{"formula": "amorphous In-Ga-Zn-O (In:Ga:Zn = 5:1:3)", "case": "O atom (bonded to 3 In and 1 Zn; 3.23 Å from the defect) at an O vacancy (charge 0; the missing O was bonded to 2 In and 1 Zn; nearest metals In at 1.4 Å, In at 2.1 Å, Zn at 2.2 Å, In at 3.2 Å and Zn at 3.3 Å)", "xc": "DFT-r2SCAN", "remark": "such values missed their lab check; a learned potential made the glass", "¹⁷O quadrupole coupling constant (C_Q) [MHz]": -2.19, "ηQ": 0.82}
{"formula": "a regular In-O bond near the interface of amorphous SiO2 on amorphous InGaZnO4 (model 2)", "case": "0.2 Å into the amorphous SiO2 from interface 2, total charge 0, reaction: In-O + H2O → In-OH + H-O", "xc": "r2SCAN + harmonic transition-state theory", "remark": "one path at one site in one model; the bonds that change differ from those named; only H's modes are counted, with one too many at the saddle; no tunnelling; not checked against measurements", "kinetic isotope effect on the reverse rate constant, kH/kD, at 125 °C": 1.2, "kinetic isotope effect on the reverse rate constant, kH/kD, at 400 °C": 1.1}
{"formula": "amorphous hydrogenated silicon carbonitride (a-SiCN:H) containing 39 at.% hydrogen (Si₃₆N₂₂C₂₈H₅₄ model)", "case": "reaction Si-H + NH3 → Si-NH2 + H2 of one molecule with one Si-H bond, one representative 1.49 Å bond, attacked Si coordinated by 2 H and 2 C, leaving H by 1 Si", "xc": "transition-state theory on r2SCAN+rVV10", "remark": "not checked against measurements; the glass is a bond-switching model; includes a lasting rearrangement of the glass; no tunnelling or back reaction", "log10 per-bond rate (s⁻¹, equilibrated with 1 bar of gas, 400 °C)": -8.0, "log10 per-bond rate (s⁻¹, equilibrated with 1 bar of gas, 900 °C)": -2.2}
{"formula": "amorphous In-Ga-O with In:Ga = 3:1", "case": "O atom (bonded to 2 In and 1 Ga; to 2 In and 2 Ga without the defect; 2.48 Å from the defect) at an O vacancy holding one H (charge -1; as H on metal; the missing O was bonded to 2 In and 1 Ga; nearest metals In at 2.0 Å, In at 2.0 Å, In at 3.4 Å, In at 3.4 Å and In at 3.5 Å)", "xc": "DFT-r2SCAN", "remark": "such values missed their lab check; a learned potential made the glass; metals trap two of the electrons, and in HSE06 such forms are almost never as stable as charge +1", "¹⁷O quadrupole coupling constant (C_Q) [MHz]": 4.36, "ηQ": 0.38}
{"formula": "dissociative electron attachment to gas-phase Mg(NCO)₂ producing Mg(NCO)⁻ and NCO", "xc": "B2GP-PLYP-D3(BJ)//ωB97X-D3(BJ)", "remark": "not checked against measurements", "thermochemical threshold Eth(0 K) [eV]": 3.27}
{"formula": "the reaction CH2CH* → C2H2* + H* on Si-terminated PtSi(011) (axes b < a < c)", "xc": "RPBE//rev-vdW-DF2", "activation energy from the adsorbed reactant [eV]": 1.65}
{"formula": "low-density amorphous structure of InGaZnO₄ at 4.75 grams per cubic centimetre", "case": "O atom (bonded to 2 Ga and 1 Zn at 1.86 to 1.97 Å), defect-free, melt-quenched sample 1", "xc": "r2SCAN with semicore states", "remark": "such values missed their lab check; a learned potential made the glass", "¹⁷O quadrupole coupling constant (C_Q) [MHz]": 5.04}
{"formula": "monoclinic Ga₂O₃", "case": "Al–O complex (Al_Ga–Oᵢ), charge +1, spin 1/2, on the Ga site with 6 O at a mean 2.00 Å, about C1 symmetry, nucleus: O with 3 Ga at 1.84 to 1.94 Å, 2.61 Å from the atom with the most spin", "xc": "r2SCAN on HSE06 geometries", "remark": "in a test radical the isotropic part was over 25% off the all-electron value", "¹⁷O isotropic hyperfine coupling constant [MHz]": -8.61, "¹⁷O anisotropic HFCC A_aniso (A∥ = A_iso + 2A_aniso) [MHz]": -5.84}
{"formula": "GaP", "sg": "No. 216", "case": "slip by 1/2[11̄0] on the (111) plane, shuffle set, n = 10×10²⁰ cm⁻³", "xc": "PBEsol on r2SCAN geometries", "remark": "not checked against measurements", "unstable stacking-fault energy, also relaxed sideways [mJ/m²]": 933}
{"formula": "InSb", "case": "Ru interstitial defect (Ruᵢ), μi = μi(pure element) for every species", "xc": "r2SCAN+rVV10 with HSE06 band edges", "remark": "an unsure finite-size correction; a lower state may be missing; the guest may have taken a host atom's site; not checked against measurements", "energy of defect formation with the Fermi level at the gap centre [eV]": 2.45, "energetically most favorable charge state, Fermi level halfway between VBM and CBM [e]": 1}
{"formula": "AlN(10-10), with one NH2 on each top Al and one H on each top N", "case": "Al atom (in CH3Al; bonded to C, and to 3 N of the surface) of the adsorbed product of the step N-H* + N-AlMe2* → (N)2AlMe* + CH4 (earlier: AlMe3 monomer binds at N-H and loses Me as CH4), coverage 1.08 per nm²", "xc": "PBEsol ΔSCF on r2SCAN+rVV10 geometries", "remark": "its lab check passed, but had no case like this; its calibration, in a metal, may not carry over; the product may have lower forms", "BE(Al 2p3/2) relative to E_vac of the surface prior to adsorption (single-line experimental calibration) [eV]": 77.39}
{"formula": "rutile-phase TiO₂ containing 1 Pb in place of Ti and 2 F in place of O per 8 formula units", "case": "energetically preferred among the configurations studied, mechanically free, space group No. 44 (Imm2)", "xc": "r2SCAN+rVV10", "remark": "not checked against measurements", "fractional contribution of oxygen to the valence band edge": 0.52, "fractional contribution of lead to the valence band edge": 0.31, "fractional contribution of titanium to the valence band edge": 0.16, "proportion of the conduction band edge derived from titanium states": 0.94, "proportion of the conduction band edge derived from oxygen states": 0.05}
{"formula": "SiCl* on Co/Si-terminated CoSi(100) precovered with 10.2 O*/nm²", "case": "surface cell area 1.17 nm²", "xc": "rev-vdW-DF2", "remark": "the surface itself rearranges; the layer rearranges into a lower form than its reference; an adsorbed state may be short-lived; the layer has a lower arrangement that the search missed; may include a further rebuilding of the surface", "smallest bond length between Si of the adsorbate and Co of the surface [Å]": 2.25, "shortest Si(adsorbate)–Si(surface) bond length [Å]": 2.33, "r(Si–Cl) within the adsorbate [Å]": 2.05}
{"formula": "(111)-oriented SrTiO₃/CaHfO₃ perovskite superlattice", "case": "1 and 1 cation planes in turn, stress-free, space group Pc, pseudocubic axes a ≤ b ≤ c", "xc": "DFT-PBEsol", "remark": "the same calculation in r2SCAN+rVV10 missed its lab check; the cell is polar, so this may be a frozen ferroelectric's response; omits the quantum motion that keeps real SrTiO3 non-polar", "frequency of the a-polarised soft phonon [cm-1]": 138, "soft-mode frequency (E ∥ b) [cm-1]": 181, "polar soft-mode frequency ωSM along c [cm-1]": 181, "relative contribution of the soft mode to the lattice dielectric constant along a": 0.30, "relative weight of the soft mode in the phonon part of the permittivity (E ∥ b)": 0.27, "ratio of the soft-mode dielectric strength to the ionic permittivity along c": 0.27}
{"formula": "Si(001)-(2×1) with spectator H adatoms and a single Ge atom in the closest equivalent top-layer site without a direct bond to the reaction site", "case": "reaction SiH2Cl2(g) → SiH2Cl* + Cl* (dissociative adsorption) at the two atoms of one dimer (bare Si and bare Si), 2.36 nm² surface cell", "xc": "r2SCAN+rVV10", "d(Si–Si) at the TS (bond formed) [Å]": 3.02, "R(Cl-Si) in the transition-state geometry, new bond [Å]": 2.39, "TS bond length of the Si–Cl bond that is cleaved [Å]": 2.17, "minimum possible magnitude of the imaginary frequency at the saddle point [cm-1]": 60}
{"formula": "TiF4 adsorbed on Si-terminated C49-TiSi2(021) (axes a < c < b)", "xc": "rev-vdW-DF2", "ΔE_ZPE upon adsorption [eV]": 0.01, "sum of net atomic Bader charges over the adsorbate [e]": -0.16, "ΔWF on adsorption, 1.36 nm² per adsorbate [eV]": 0.35, "harmonic ν_max of the adsorbate [cm-1]": 741}